DFT results

compound  space group  theory  ΔHf [eV/atom]
PbLa7GaAl7O24  P1  HSEsol  -3.3
Sc5Hg4B8  P-3m1, no. 164  DFT-r2SCAN  -0.7